First-principles data

According to strained cells' levels (r2SCAN, without spin-orbit coupling), YScTe₂Se₂ (No. 14) (temperature: 600, bands: hse06, carriers: electrons, doping: 19) has a deformation potential constant E1 for electrons of 4.0 eV. At the strained cells' levels (r2SCAN, without spin-orbit coupling) level, vysotskite (PdS) (P42/m) (temperature: 600, bands: hse06, carriers: electrons, doping: 19) shows a deformation potential constant E1 for electrons of 2.8 eV. According to strained cells' levels (r2SCAN, without spin-orbit coupling), magnesium polonide (No. 186) has a deformation potential constant E1 for electrons of 3.0 eV. At the strained cells' levels (r2SCAN, without spin-orbit coupling) level, ZnTe₂ (No. 205) (temperature: 600, bands: hse06, carriers: electrons, doping: 19) shows a deformation potential constant E1 for electrons of 1.2 eV. According to strained cells' levels (r2SCAN, without spin-orbit coupling), RaCd₂Sb₂ (No. 62) (temperature: 600, bands: hse06, carriers: electrons, doping: 19) has a deformation potential constant E1 for electrons of 4.3 eV. According to strained cells' levels (r2SCAN, without spin-orbit coupling), AgAuSiSe₃ (No. 9) has a deformation potential constant E1 for electrons of 3.0 eV. According to strained cells' levels (r2SCAN, without spin-orbit coupling), alpha-SnSe (Pnma) has a deformation potential constant E1 for electrons of 2.7 eV. At the strained cells' levels (r2SCAN, without spin-orbit coupling) level, Cu₂AuTaTe₄ (No. 111) (temperature: 900, bands: hse06, carriers: electrons, doping: 19) shows a deformation potential constant E1 for electrons of 1.9 eV. At the strained cells' levels (r2SCAN, without spin-orbit coupling) level, AuInGeTe₄ (No. 82) (temperature: 900, bands: hse06, carriers: electrons, doping: 19) shows a deformation potential constant E1 for electrons of 3.8 eV. According to strained cells' levels (r2SCAN, without spin-orbit coupling), Zr₃Pt₃Sb₄ (No. 220) has a deformation potential constant E1 for electrons of 0.4 eV. According to strained cells' levels (r2SCAN, without spin-orbit coupling), α-ZrNI (Pmmn) (temperature: 300, bands: hse06, carriers: electrons, doping: 18) has a deformation potential constant E1 for electrons of 3.2 eV. At the strained cells' levels (r2SCAN, without spin-orbit coupling) level, BiTe₂ (No. 12) (temperature: 600, bands: hse06, carriers: electrons, doping: 19) shows a deformation potential constant E1 for electrons of 2.5 eV. According to strained cells' levels (r2SCAN, without spin-orbit coupling), Ag₂MgSiTe₄ (No. 82) (temperature: 900, bands: hse06, carriers: electrons, doping: 19) has a deformation potential constant E1 for electrons of 3.3 eV. At the strained cells' levels (r2SCAN, without spin-orbit coupling) level, ordered RbNaSnSbBr₀.₅Cl₀.₅ (No. 160) shows a deformation potential constant E1 for electrons of 2.1 eV. According to strained cells' levels (r2SCAN, without spin-orbit coupling), Cs₄CdGa₁₂Sb₆P₄ (No. 217) (temperature: 900, bands: hse06, carriers: electrons, doping: 19) has a deformation potential constant E1 for electrons of 3.2 eV. At the strained cells' levels (r2SCAN, without spin-orbit coupling) level, Ag₃Cu₅O₄ (No. 12) (temperature: 600, bands: hse06, carriers: electrons, doping: 19) shows a deformation potential constant E1 for electrons of 4.4 eV. According to strained cells' levels (r2SCAN, without spin-orbit coupling), NbTeI₃ (No. 13) (temperature: 600, bands: hse06, carriers: electrons, doping: 19) has a deformation potential constant E1 for electrons of 0.7 eV. According to strained cells' levels (r2SCAN, without spin-orbit coupling), AgAlSi2As4 (I-4) (temperature: 600, bands: hse06, carriers: electrons, doping: 19) has a deformation potential constant E1 for electrons of 4.9 eV. At the strained cells' levels (r2SCAN, without spin-orbit coupling) level, Bi₂Se₂S (No. 62) shows a deformation potential constant E1 for electrons of 2.0 eV. According to strained cells' levels (r2SCAN, without spin-orbit coupling), GeAsSe (Pnna) has a deformation potential constant E1 for electrons of 2.1 eV. According to strained cells' levels (r2SCAN, without spin-orbit coupling), KBaBiUO₇ (No. 74) (temperature: 900, bands: hse06, carriers: electrons, doping: 19) has a deformation potential constant E1 for electrons of 3.4 eV. According to strained cells' levels (r2SCAN, without spin-orbit coupling), BiSbSe₃S (No. 8) (temperature: 600, bands: hse06, carriers: electrons, doping: 19) has a deformation potential constant E1 for electrons of 2.2 eV. At the strained cells' levels (r2SCAN, without spin-orbit coupling) level, Sr₅Al₂Sb₆ (No. 55) (temperature: 300, bands: hse06, carriers: electrons, doping: 19) shows a deformation potential constant E1 for electrons of 1.8 eV. According to strained cells' levels (r2SCAN, without spin-orbit coupling), copper sesquioxide (No. 43) (temperature: 900, bands: hse06, carriers: electrons, doping: 19) has a deformation potential constant E1 for electrons of 2.4 eV. According to strained cells' levels (r2SCAN, without spin-orbit coupling), GeAsTe (No. 52) (temperature: 600, bands: hse06, carriers: electrons, doping: 19) has a deformation potential constant E1 for electrons of 2.1 eV. According to strained cells' levels (r2SCAN, without spin-orbit coupling), ZnInGaSnO₆ (No. 146) (temperature: 300, bands: hse06, carriers: electrons, doping: 19) has a deformation potential constant E1 for electrons of 7.7 eV. At the strained cells' levels (r2SCAN, without spin-orbit coupling) level, CuInHfS₃ (No. 63) (temperature: 900, bands: hse06, carriers: electrons, doping: 19) shows a deformation potential constant E1 for electrons of 1.6 eV. At the strained cells' levels (r2SCAN, without spin-orbit coupling) level, CuGa₃As₂Te₂ (No. 115) shows a deformation potential constant E1 for electrons of 7.3 eV. At the strained cells' levels (r2SCAN, without spin-orbit coupling) level, PbSnS₂ (No. 11) (temperature: 600, bands: hse06, carriers: electrons, doping: 19) shows a deformation potential constant E1 for electrons of 2.3 eV. According to strained cells' levels (r2SCAN, without spin-orbit coupling), As₂Te₂Se (No. 166) (temperature: 600, bands: hse06, carriers: electrons, doping: 19) has a deformation potential constant E1 for electrons of 4.5 eV. At the strained cells' levels (r2SCAN, without spin-orbit coupling) level, CuBeGaSe3 (Cm) shows a deformation potential constant E1 for electrons of 6.1 eV. At the strained cells' levels (r2SCAN, without spin-orbit coupling) level, Au₃TaTe₄ (No. 215) (temperature: 600, bands: hse06, carriers: electrons, doping: 19) shows a deformation potential constant E1 for electrons of 0.9 eV.